Computed values

HSE06+SOC gives AuAsSe (Pca21) an intrinsic S at T = 600 K (DOS scattering model) of -495 uV/K and an intrinsic S at T = 900 K (DOS scattering model) of -330 uV/K. r2SCAN predicts that Ba3ZnNb2O9 (P-3m1) (at 300 K) has a κL along a in a single 100 nm grain of 3.2 W/(m K), a b-axis κph within one 100 nm crystallite of 3.2 W/(m K) and a κL along c in a single 100 nm grain of 2.7 W/(m K).